According to r2SCAN+rVV10, CaP(10-10) on orthorhombic CsPbBr3(010) has a work of separation of 1.28 J m⁻², a minimum distance across the interface d_min of 2.64 Å and an interfacial dipole of -2.02 eV. At the HSE06 + spin-orbit coupling level, the InxAl1−xAs (x = 0.5625)/In0.8125Ga0.1875As0.1875P0.8125 heterojunction, coherently strained to (110)-oriented InP shows a barrier height for electrons going from In0.5625Al0.4375As to In0.8125Ga0.1875As0.1875P0.8125 of -0.247 eV, a barrier height for holes going from In0.5625Al0.4375As to In0.8125Ga0.1875As0.1875P0.8125 of 0.113 eV, a computed band gap Eg of In0.5625Al0.4375As of 1.299 eV and a computed band gap Eg of In0.8125Ga0.1875As0.1875P0.8125 of 1.165 eV. According to a dielectric-dependent hybrid + spin-orbit coupling, the KxAg1−xTaO3 (x = 0.5)/Ca0.5Pb0.5Sn0.25Ti0.75O3 heterojunction, coherently strained to (001)-oriented KTaO3 (remark: this method failed a lab check: barrier for electrons) has a barrier height for electrons going from K0.5Ag0.5TaO3 to Ca0.5Pb0.5Sn0.25Ti0.75O3 of -0.124 eV. At the r2SCAN+rVV10 level, Cu(111) on Ag(111) shows a work of separation of 2.64 J m⁻², a minimum distance across the interface d_min of 2.50 Å and a contact potential difference of 0.44 eV. According to r2SCAN+rVV10 with HSE06 band edges, MgF2(101) on a La2Si2O7(001) substrate has a barrier height for holes going from MgF2 to La2Si2O7 of -2.38 eV and a barrier height for electrons going from La2Si2O7 to MgF2 of 0.31 eV. According to r2SCAN+rVV10, BaO(100) on AlAs(110) has a work of separation of 0.98 J m⁻², a minimum distance across the interface d_min of 1.77 Å and an interfacial dipole of -3.07 eV. According to r2SCAN, Ru/Cd2SeTe(001) has an interface energy per unit area of 1.42 J m⁻². According to r2SCAN+rVV10, a stack of two Ta2Se monolayers (remark: this method failed a lab check: work of separation) has a work of separation of 0.547 J m⁻². According to r2SCAN+rVV10, Fm-3m Co(100) on Pm-3n W(100) has a work of separation of 5.70 J m⁻², a minimum distance across the interface d_min of 2.41 Å and a contact potential difference of -0.71 eV. According to r2SCAN+rVV10, AgGaTe2(110) on a CdSnAs2(110) substrate (remark: not checked against measurements) has a barrier height for holes going from AgGaTe2 to CdSnAs2 of 0.13 eV and a barrier height for electrons going from CdSnAs2 to AgGaTe2 of 0.75 eV. According to r2SCAN, As substituting for Ge at the NiGe(212)/Ge(001) interface (0.78×10¹⁴/cm²) (remark: the Fermi level reaches a band edge; an idealized interface; this method failed its lab check) has an n-SBH shift relative to the undoped interface of -0.05 eV. At the r2SCAN+rVV10 level, h-BN monolayer contacted by TiN(110) shows a work of separation without relaxation of 0.746 J m⁻², an equilibrium interlayer distance deq of 2.659 Å, a contact work function of 3.072 eV and a vacuum level shift on adding the 2D layer of -0.452 eV.